hybrid DFT (HSE06) predicts that ordered Cd₀.₃₇₅Zn₀.₆₂₅S₀.₇₅Te₀.₂₅ in P3m1, #156 has a lattice constant a of 4.087 Å, a lattice constant c of 26.76 Å, a density of 4.768 g/cm³, a mean distance to the nearest neighbour of 2.432 Å, a shortest distance from Te to its first shell of neighbours of 2.584 Å and a longest distance from Te to its first shell of neighbours of 2.815 Å.

hybrid DFT (HSE06) predicts that CsPo in Pbam, #55 has a volume of 49 Å³ per atom.

DFT-PBEsol gives CaTcF₆ in Fm3̄m, #225 a density of 2.908 g/cm³, a mean distance to the nearest neighbour of 1.965 Å, a lattice constant a of 8.318 Å and a shortest distance from Tc to another atom of 1.926 Å.

PET-OMAD-S (machine-learned potential) gives ordered In₂S₀.₅Se₂.₅ in C2/m, #12 a volume of 25 Å³ per atom.

HSE06+D3 gives CFN in I4mm, #107 a lowest optical phonon at the zone centre (negative if imaginary) of 120.0 cm⁻¹.

DFT-PBEsol gives VPt₂Al₄ in R3̄m, #166 (+3% [11̄00] uniaxial strain, lateral dimensions fixed) (remark: not the ground state) a mean distance to the nearest neighbour of 2.558 Å, a shortest distance from Pt to its first shell of neighbours of 2.537 Å and a longest distance from Pt to its first shell of neighbours of 3.029 Å.

MS2 gives Ag in Im3̄m, #229 (under 2 GPa) a calculated band gap of 0.0 eV. Experiment gives Ag (phase not stated) at ambient pressure a band gap of 0 eV (a metal, no gap).

DFT-PBEsol predicts that LaRhSiP in P4/nmm, #129 has a formation energy of -1.2 eV per atom.